Computed values

## Li7Cu4Si4 (space group P-43m)
DFT-r2SCAN results
ratio of the two largest principal plasma energies (smaller/larger): 1